DFT results

r²SCAN predicts that a Si atom (bonded to 4 O at 1.59 to 1.65 Å; 4.1 Å into the amorphous SiO2 from the electrode's outer plane) in a stack of HfO₂/SiO₂ (both amorphous) between (001)-oriented TiN electrodes with O added at an areal density of 1.7 nm⁻² (remark: one small model of the interface) has a silicon net charge from Bader partitioning of the ground-state density of 3.35 e and a number of electrons gained by the core-ionized atom in bands within ~1 eV of EF of 0.00.
optB88-vdW//r2SCAN+rVV10 gives MoO2Cl2 adsorbed on a full inhibitor layer of benzaldehyde (bound by benzaldehyde → C7H5O* + ½ H2; 2.0 per nm²) on bare (110) face of molybdenum (1.54 nm² supercell) (remark: not checked against measurements) an adsorption energy of the intact molecule, negative when bound of -2.20 eV.
ωB97M-V//ωB97X-D3(BJ) gives the gas-phase bond fission of ZrCl₃Br yielding ZrCl₃ + Br (remark: not checked against measurements) a BDE at 0 K of 4.09 eV.
transition-state theory on optB88-vdW//r2SCAN+rVV10 predicts that thiophene adsorbed on methylated a-SiO₂ representing SiOCH, with surface densities of 2.8 nm⁻² for Si-CH₃ and 1.4 nm⁻² for OH (A = 1.45 nm², P = 10 Pa) (remark: not checked against measurements; one patch of a glass that a learned potential made; the slab may have a lower form) has a log10(θ) at adsorption-desorption equilibrium for the intact molecule, 250 °C, reactions ignored of -5.6.
r2SCAN+rVV10 predicts that a surface Hf atom (bonded to 4 O, and to Br of the adsorbate; 0.8 Å below the adsorbate-free surface's top heavy atom) beside reacted HBr (split into Br (on Hf) and H (on O)) on clean (001)-oriented monoclinic HfO₂ surface (areal coverage of 0.95 per square nanometer) (remark: the surface is metastable, as it has a lower form; other products may be lower) has a d_min(Hf–O) of 1.91 Å, a longest Hf–O bond length of 2.16 Å and a Hf–Br bond length to the adsorbate of 2.57 Å.
scalar-relativistic r2SCAN predicts that an isolated pair of neutral Ar and Ba atoms (lowest electronic state found, the interaction energy over the bare nuclei's repulsion) (remark: not checked against measurements) has an interatomic screening function at 0.6 Å separation of 0.0412, an interatomic screening function at 0.7 Å separation of 0.0292, an interatomic screening function at 0.8 Å separation of 0.0218, an interatomic screening function at 0.9 Å separation of 0.0167, an interatomic screening function at 1 Å separation of 0.0129 and an interatomic screening function at 1.1 Å separation of 0.00996.
ωB97M-V//PBE0-D3(BJ) gives the gas-phase reaction Ir(C5Me5)(C2H4)2 → Ir(C5Me5)(C2H4) + C2H4 (remark: not checked against measurements) a BDE at 298 K of 200.2 kJ/mol, a ΔG_rxn at 298 K and 1 bar of 147 kJ/mol, a ΔG_rxn at 500 K and 1 bar of 111 kJ/mol and a ΔG_rxn at 700 K and 1 bar of 76 kJ/mol.
r2SCAN + Landauer transport gives the Σ3 (551̄)/(117)[11̄0] asymmetric tilt grain boundary in fcc Al (remark: this method missed its lab check) a specific resistance of 0.243 fΩ m², an average reflection probability R for electrons incident from the (551̄) grain of 23.9 %, an average reflection probability R for electrons incident from the (117) grain of 27.1 % and a Landauer conductance divided by cross-sectional area of 1.052 ×10¹⁵ S/m².
r²SCAN gives a vacancy on the Al sublattice in 2H-AlN (total spin moment of 1 μB in the -2 charge state and 0 μB in the -3 charge state, with a metastable structure in the -2 charge state) (remark: such values missed their lab check) a photoluminescence linewidth at 0 K for recombination of a conduction-band electron with the defect in charge state -2 of 0.54 eV and a free-to-bound emission linewidth at 0 K (hole capture in charge state -3) of 0.39 eV.
PBE0-D3(BJ)/SMD//B3LYP-D4 predicts that the aqueous reaction NH3 + Si(OH)4 → Si(OH)3(NH2) + H2O (undissociated molecules at 1 mol/L in pure water, no explicit solvent) (remark: checked against only a few measurements) has a ΔG of reaction (25 °C) of 42.2 kJ/mol.
transition-state theory on rev-vdW-DF2//r2SCAN+rVV10 gives the reaction [C6H15O3Si]* + Hf(NMe2)4 → NMe2* + [C6H15O3Si]Hf(NMe2)3* (Hf(NMe2)4 = tetrakis(dimethylamido)hafnium) at a full inhibitor layer of trimethoxy(propyl)silane (bound by Si(nPr)(OMe)3 → SiC6H15O3* + ½ H2; 1.8 per nm²) on bare (111) face of platinum (A = 1.67 nm², P = 10 Pa) (remark: not checked against measurements; an unconfirmed saddle; with estimated vibrations) a log10 k_fwd (k_fwd in s⁻¹, adsorbed reactant) at 250 °C of 0.9.
ωB97M-V//ωB97X-D3(BJ) gives gaseous MnI(CO)2⁻ (anion of: dicarbonyliodomanganese) (remark: spin-contaminated) a 2S+1 (ground state) of 4.